Computed values

At the r2SCAN+rVV10 on r2SCAN geometries level, the recoil ejection of WCl2 from the surface of initially clean W(110) with 4.7 Cl atoms added per nm² (kick along the outward normal to the group WCl2 as a whole with ligands that it shared with its neighbours, which has 10 W-W and 4 Cl-W bonds to the surface and whose W lies 1.83 Å below the highest atom, 0.85 nm² cell at 0 K) (remark: the same calculation in r2SCAN missed its lab check on differences between elements' cohesive energies) shows a frozen-geometry removal energy E_rem of neutral WCl2 of 12.98 eV.

According to LAK on r2SCAN geometries, an O atom (bonded to 4 In; 2.99 Å from the defect) at an O vacancy (charge +2; the missing O was bonded to 2 In and 1 Ga; nearest metals Ga at 2.1 Å, In at 2.4 Å, In at 2.4 Å, In at 3.5 Å and Ga at 3.7 Å) in a-InGaZnO (In:Ga:Zn = 3:2:1) (remark: such values missed their lab check; a learned potential made the glass) has an electric quadrupole coupling constant C_Q of the O-17 nucleus of -1.39 MHz.